First-principles data

InGa2YSc2N6 (Amm2) | DFT (r2SCAN) (remark: doubtful: the cell and its end members may not have kept one structure) | mixing energy relative to InGa2Sc3N6 and InGa2Y3N6 in the Amm2 structure: 13.31 meV per atom